First-principles data

[HSE06] triclinic C₉H₉NO₂ [P1̄, #2]: computed energy gap = 3.97 eV
[r2SCAN] monoclinic Mo₄Nb₂TaW₂ [C2/m, #12]: computed energy gap = 0.00 eV